Simulation summary

Task: estimate the PBEsol result for Ti substituting for Zr in Zr2Zn3Al3 in Pmmm (1 in 8).
Answer: average DOS within approximately ±0.4 eV of the Fermi level 0.299 states/eV per atom